DFT results

Aluminum-site gallium complexed with aluminum-site gallium in corundum (Al₂O₃) (charge -1, spin 1/2, about C1 symmetry, nucleus: O with 3 Al at 1.81 to 1.93 Å, 2.27 Å from the atom with the most spin) was studied in DFT-HSE06 (remark: this charge is never the stable one), where its principal component of A(¹⁷O) with the smallest absolute value equals -53.2 MHz, its oxygen-17 hyperfine interaction tensor eigenvalue with the middle absolute value equals -53.3 MHz, its oxygen-17 hyperfine interaction tensor eigenvalue farthest from zero equals -70.7 MHz and its core-polarization contribution to the ¹⁷O isotropic hyperfine coupling constant equals 3.65 MHz.
Within DFT-HSE06, hafnium-site lead in monoclinic HfO₂ (charge -1, spin 1/2, about C1 symmetry, nucleus: O with 2 Hf at 2.02 to 2.04 Å and 1 Pb at 2.29 Å, 2.29 Å from the atom with the most spin) (remark: this charge is never the stable one) is found to have a principal component of A(¹⁷O) with the smallest absolute value of -13.2 MHz, an oxygen-17 hyperfine interaction tensor eigenvalue with the middle absolute value of -13.4 MHz, an oxygen-17 hyperfine interaction tensor eigenvalue farthest from zero of -43.9 MHz and a core-polarization contribution to the ¹⁷O isotropic hyperfine coupling constant of 8.27 MHz.
Within DFT-HSE06, yttrium-site silicon in cubic Y₂O₃ in Ia3̄, #206 (charge +2, spin 1/2, on the Y site with 6 O at a mean 2.28 Å, about C1 symmetry, nucleus: O with 1 Si at 1.68 Å and 3 Y at 2.48 to 2.78 Å, 2.75 Å from the atom with the most spin) is found to have a principal component of A(¹⁷O) with the smallest absolute value of 1.89 MHz, an oxygen-17 hyperfine interaction tensor eigenvalue with the middle absolute value of 2.09 MHz, an oxygen-17 hyperfine interaction tensor eigenvalue farthest from zero of -27.1 MHz and a core-polarization contribution to the ¹⁷O isotropic hyperfine coupling constant of 8.06 MHz.
Within DFT-HSE06, Si on Zr's site next to Ta on Zr's site in monoclinic ZrO2 in P21/c (charge 0, spin 1/2, about C1 symmetry, nucleus: O with 3 Zr at 2.08 to 2.14 Å, 2.79 Å from the atom with the most spin) (remark: this charge is never the stable one) is found to have a principal component of A(¹⁷O) with the smallest absolute value of -41.4 MHz, an oxygen-17 hyperfine interaction tensor eigenvalue with the middle absolute value of -41.6 MHz, an oxygen-17 hyperfine interaction tensor eigenvalue farthest from zero of -55.4 MHz and a core-polarization contribution to the ¹⁷O isotropic hyperfine coupling constant of 2.94 MHz.
Within DFT-HSE06, titanium-site osmium in rutile (TiO₂) (charge +2, spin 1, about C2h symmetry, nucleus: O with 3 Ti at 1.90 to 1.97 Å, 5.44 Å from the atom with the most spin, mean of 2 alike) is found to have a principal component of A(¹⁷O) with the smallest absolute value of -0.89 MHz, an oxygen-17 hyperfine interaction tensor eigenvalue with the middle absolute value of -0.92 MHz, an oxygen-17 hyperfine interaction tensor eigenvalue farthest from zero of -1.18 MHz and a core-polarization contribution to the ¹⁷O isotropic hyperfine coupling constant of -0.01 MHz.
Oxygen-site fluorine complexed with a hydrogen interstitial defect in tetragonal HfSiO₄ in I4₁/amd, #141 (charge +1, spin 1/2, about C1 symmetry, nucleus: O with 1 Si at 1.64 Å and 2 Hf at 2.14 to 2.27 Å, 2.19 Å from the atom with the most spin) was studied in DFT-HSE06 (remark: this charge is never the stable one), where its principal component of A(¹⁷O) with the smallest absolute value equals -17.0 MHz, its oxygen-17 hyperfine interaction tensor eigenvalue with the middle absolute value equals -17.1 MHz, its oxygen-17 hyperfine interaction tensor eigenvalue farthest from zero equals -40.1 MHz and its core-polarization contribution to the ¹⁷O isotropic hyperfine coupling constant equals 5.75 MHz.
Within DFT-HSE06, S on O's site next to a vacancy of O in alpha-quartz SiO2 in P3221 (charge -1, spin 1/2, about C1 symmetry, nucleus: O with 2 Si at 1.58 to 1.68 Å, 3.8 Å from the atom with the most spin) (remark: a lower, rearranged state exists) is found to have a principal component of A(¹⁷O) with the smallest absolute value of -91.8 MHz, an oxygen-17 hyperfine interaction tensor eigenvalue with the middle absolute value of -93.3 MHz, an oxygen-17 hyperfine interaction tensor eigenvalue farthest from zero of -115 MHz and a core-polarization contribution to the ¹⁷O isotropic hyperfine coupling constant of 4.14 MHz.
Within DFT-HSE06, magnesium-site sodium complexed with magnesium-site sodium in cubic MgO in Fm3̄m, #225 (charge -1, spin 1/2, about C2v symmetry, nucleus: O with 6 Mg at 2.11 to 2.19 Å, 2.64 Å from the atom with the most spin) (remark: HSE06, which gave the structure, may spread the hole too far) is found to have a principal component of A(¹⁷O) with the smallest absolute value of 10.1 MHz, an oxygen-17 hyperfine interaction tensor eigenvalue with the middle absolute value of 10.2 MHz, an oxygen-17 hyperfine interaction tensor eigenvalue farthest from zero of -87.7 MHz and a core-polarization contribution to the ¹⁷O isotropic hyperfine coupling constant of 27.7 MHz.